r²SCAN+D3(BJ)+SOC run on W2N3 (ditungsten trinitride) (No. 194) finished: density of states within about 0.4 eV of the Fermi level = 0.359 states/eV per atom
HISS run on Cu4InPd (No. 216), substitutional zinc impurity at the copper site (ZnCu), 1-in-16 replacement finished: density of states within about 0.4 eV of the Fermi level = 0.257 states/eV per atom
HSE12s run on L12 Pd3Ti, substitutional tungsten impurity at the titanium site (WTi), 1-in-8 replacement finished: density of states within about 0.4 eV of the Fermi level = 0.633 states/eV per atom
PBEsol run on Co7Ni (No. 225), substitutional iridium impurity at the cobalt site (IrCo) (next to 12 Co), dopant: Ir, 14.3% finished: density of states within about 0.4 eV of the Fermi level = 1.308 states/eV per atom, spin polarisation near the Fermi level = -37.07 %, net spin moment of the cell = 10.12 μB, largest spin moment on one atom = 1.527 μB
v2-sregTM run on Hf6NS (No. 163), neutral krypton in an interstitial position (Kr_i), supercell size: 32 atoms finished: density of states within about 0.4 eV of the Fermi level = 0.490 states/eV per atom
r2SCAN run on CsHg (P-1), Zn substituting for Hg (9-fold site), 1 in 16 finished: density of states within about 0.4 eV of the Fermi level = 0.709 states/eV per atom
r2SCAN run on PbPdYb (No. 189) (remark: doubtful: the average over energy may be far from the value at the Fermi level itself, and can even change the other way) finished: density of states within about 0.4 eV of the Fermi level = 4.357 states/eV per atom
AM05 run on Ni6SnY12 (No. 204) finished: density of states within about 0.4 eV of the Fermi level = 0.866 states/eV per atom
r²SCAN+rVV10 run on CuNi2Ru (No. 187), neutral vacant ruthenium site (VRu), supercell size: 36 atoms finished: density of states within about 0.4 eV of the Fermi level = 1.164 states/eV per atom
HSE06 run on AlB2-type titanium diboride (No. 191), substitutional gallium impurity at the titanium site (GaTi), 1-in-8 replacement finished: density of states within about 0.4 eV of the Fermi level = 0.108 states/eV per atom
HSE06 run on SrAg8Ga4 (P-1), In substituting for Ag (10-fold site), 1 in 16 finished: density of states within about 0.4 eV of the Fermi level = 0.262 states/eV per atom
r²SCAN+rVV10+SOC run on Ta2Se (P4/nmm), Ge substituting for Ta (13-fold site), 1 in 16 finished: density of states within about 0.4 eV of the Fermi level = 0.452 states/eV per atom
LDA run on VIr3 (Pm-3m), Nb substituting for V, 1 in 8 finished: density of states within about 0.4 eV of the Fermi level = 0.637 states/eV per atom
PBEsol run on PtTe6V2, substitutional antimony impurity at the tellurium site (Sb_Te) (next to 1 Pt and 2 V) in a sheet, 1-in-18 replacement finished: density of states within about 0.4 eV of the Fermi level = 0.654 states/eV per atom, spin polarisation near the Fermi level = -9.49 %, largest spin moment on one atom = 1.054 μB
HISS run on tetragonal diiron boride, substitutional gold impurity at the iron site (AuFe), 1-in-16 replacement finished: density of states within about 0.4 eV of the Fermi level = 0.245 states/eV per atom, spin polarisation near the Fermi level = -4.49 %, net spin moment of the cell = 39.6 μB, largest spin moment on one atom = 3.010 μB
PBEsol run on C40 tantalum disilicide (No. 181), substitutional gold impurity at the tantalum site (AuTa), dopant: Au, 11.1% finished: density of states within about 0.4 eV of the Fermi level = 0.307 states/eV per atom
HSEsol run on AuY2Zn (No. 123) finished: density of states within about 0.4 eV of the Fermi level = 0.495 states/eV per atom
BLYP run on AuAg4In (P-1) finished: density of states within about 0.4 eV of the Fermi level = 0.282 states/eV per atom
LDA run on θ-Al2Cu finished: density of states within about 0.4 eV of the Fermi level = 0.335 states/eV per atom
HSE06 run on A15 trimolybdenum silicide finished: density of states within about 0.4 eV of the Fermi level = 0.402 states/eV per atom
r2SCAN run on Si5Sn (No. 156) finished: density of states within about 0.4 eV of the Fermi level = 0.082 states/eV per atom
LDA run on AuCu2Zn (No. 123) finished: density of states within about 0.4 eV of the Fermi level = 0.306 states/eV per atom
r²SCAN-L run on IrLa2Pt3Si4 (No. 115), neutral carbon in an interstitial position (C_i), supercell size: 40 atoms finished: density of states within about 0.4 eV of the Fermi level = 0.446 states/eV per atom
HSE06 run on CaIn2Bi (P4/mmm), neutral In-on-Ca antisite, 32-atom cell finished: density of states within about 0.4 eV of the Fermi level = 0.393 states/eV per atom
r²SCAN+SOC run on In2Pd7Sr3 (No. 166), substitutional barium impurity at the strontium site (BaSr) (20-fold site), 1-in-12 replacement finished: density of states within about 0.4 eV of the Fermi level = 0.415 states/eV per atom
r2SCAN run on Ag5CaIn (No. 119), neutral vacant calcium site (VCa), supercell size: 28 atoms finished: density of states within about 0.4 eV of the Fermi level = 0.332 states/eV per atom
TASK run on In2Pt9W (No. 123) finished: density of states within about 0.4 eV of the Fermi level = 0.447 states/eV per atom
HSE06 run on Ni2P2Sc (No. 164), substitutional zirconium impurity at the scandium site (ZrSc), 1-in-6 replacement finished: density of states within about 0.4 eV of the Fermi level = 0.512 states/eV per atom
PBEsol run on CdO (cadmium oxide) (No. 140), substitutional chlorine impurity at the oxygen site (ClO), 1-in-16 replacement finished: density of states within about 0.4 eV of the Fermi level = 0.055 states/eV per atom
PBEsol run on Fe8ScTi3 (No. 160), substitutional copper impurity at the iron site (CuFe) (site 1 of 4), 1-in-24 replacement (remark: doubtful) finished: density of states within about 0.4 eV of the Fermi level = 1.081 states/eV per atom, spin polarisation near the Fermi level = -11.27 %, net spin moment of the cell = 26.89 μB, largest spin moment on one atom = 1.673 μB
r2SCAN run on NbS8Ta5 (No. 6) finished: density of states within about 0.4 eV of the Fermi level = 0.377 states/eV per atom, energy of mixing from Nb3S4 and Ta3S4 in the P63/m structure = -2.439 meV/atom
LDA run on Sc4SeTe4 (No. 12) finished: density of states within about 0.4 eV of the Fermi level = 0.477 states/eV per atom